Task: estimate the RPBE result for Bi substituting for Ge in GeSiN2O [Cm] (25% Bi).
Answer: net spin moment of the cell 1 μB and largest spin moment on one atom 0.282 μB

Q: What does PET-OMAD-S (machine-learned potential) give for Zn3Hg3S4Se2 [P1]?
A: The formation energy is -0.46 eV per atom.